First-principles data

BaPtGa (P-6m2) by PBEsol (remark: without LO-TO splitting) -> top zone-centre optical mode 190 cm-1